Computed values

formula, symmetry, case, functional, result
N4Ti2Zr, #227, -, r2SCANh, ΔHf -1.66 eV atom⁻¹
AsPt7S13, #10, -, r2SCAN, ΔHf -0.44 eV atom⁻¹
Bi4As4O11S, P-1, -, r2SCAN+D4, frequency of the lowest Γ-point optical mode 21 cm-1; frequency of the highest optical mode at the Γ point (LO–TO splitting included) 758 cm-1; out-of-plane static relative permittivity εr 22.42
AlB8Sc3, #191, spin-orbit: if heavy, r2SCAN, "electrical resistivity due to phonon scattering at 300 K in the direction of highest conductivity (r²SCAN plus any spin-orbit coupling correction) 15.15 μΩ cm; r2SCAN electrical resistivity anisotropy ratio (max/min, including any SOC correction) 1.17; phonon contribution to the resistivity at 77 K from Ziman's formula with the r2SCAN functional and any spin-orbit coupling (SOC) correction 0.55 μΩ cm; relative temperature coefficient of the electron-phonon resistivity, d(ln ρ)/dT, at 300 K 0.539 % per K; electron Drude lifetime τD at T = 300 K from r2SCAN, with spin–orbit correction if any 16.8 fs; r2SCAN plasma energy including any spin-orbit correction 4.16 eV"